CdGa4P4S (R3m) by r2SCAN meta-GGA (remark: signs depend on the cell's orientation) => d33 coefficient for second-harmonic generation 51.7 pm/V, d22 coefficient for second-harmonic generation -32.6 pm/V, d31 coefficient for second-harmonic generation -23.0 pm/V
Be2Si2As3P (C2) by r2SCAN meta-GGA (remark: signs depend on the cell's orientation) => d16 coefficient for second-harmonic generation 20.7 pm/V, d14 coefficient for second-harmonic generation -17.0 pm/V, d23 coefficient for second-harmonic generation -16.2 pm/V, d22 coefficient for second-harmonic generation 2.78 pm/V
LaYS₂F₂ (P4mm) by r2SCAN meta-GGA (remark: signs depend on the cell's orientation) => d33 coefficient for second-harmonic generation 4.34 pm/V, d31 coefficient for second-harmonic generation 1.50 pm/V
monoclinic calcium pyroniobate by r2SCAN meta-GGA (remark: signs depend on the cell's orientation) => d22 coefficient for second-harmonic generation -6.89 pm/V, d16 coefficient for second-harmonic generation -2.10 pm/V, d23 coefficient for second-harmonic generation -0.85 pm/V, d14 coefficient for second-harmonic generation -0.01 pm/V